rev-vdW-DF2 gives CH2 adsorbed on Mo(110) precovered with 10.7 F per nm² (1.12 nm² cell) (remark: the layer rearranges into a higher form than its reference, and a lower one may exist; the layer has a lower arrangement that the search missed) a minimum adsorbate–surface C–Mo distance of 2.19 angstrom, a minimum adsorbate–surface H–Mo distance of 2.05 angstrom and a longest intra-adsorbate C-H bond length of 1.15 angstrom.